Simulation summary

Measurements on Cd0.4Zn0.6O (alloy, wurtzite, P63mc) find an optical gap of 2.95 eV (direct, electrodeposited polycrystalline film, optical transmission).
Task: estimate the DD-RSH-CAM result for ordered Cd0.4Zn0.6O [Cm] (uniaxially strained by -2.4% along [100]).
Answer: calculated bandgap 2.42 eV

Q: What does revPBE0 give for ordered Sr0.5Ca0.5BiO3 [R3]?
A: The calculated bandgap is 4.13 eV.